Computed values

Formula & Case & Theory & Remark & Quadrupole coupling C_Q of ⁶⁷Zn [MHz] \\
\hline
low-density a-InGaZnO$_4$ (ρ = 5.24 g/cm³) & Zn atom (bonded to 4 O; 3.87 Å from the defect) at interstitial H (charge -1; as a hydroxyl; nearest metals Zn at 2.4 Å, In at 2.6 Å, In at 3.0 Å, Ga at 3.2 Å and Ga at 3.2 Å) & HSE06 on r2SCAN geometries & such values missed their lab check; a learned potential made the glass; metals trap two of the electrons, and in HSE06 such forms are almost never as stable as charge +1; includes a lasting rearrangement of the glass; the sign means little, as η is near 1 & 25.4 \\